DFT results

## CeEuV2O8 [I-4m2]
DFT (r2SCAN) results
Eu 4f orbital occupancy per atom: 6.5
normalized first moment of the occupied Eu 4f projected density of states about E_F: -0.81 eV
V 3d orbital occupancy per atom: 2.9
normalized first moment of the occupied V 3d projected density of states about E_F: -5.27 eV
O 2p orbital occupancy per atom: 4.7
normalized first moment of the occupied O 2p projected density of states about E_F: -4.24 eV